First-principles data

compound	symmetry	method	enthalpy of formation [eV/atom]
Ca2IrH5	I4mm	SOGGA	-0.6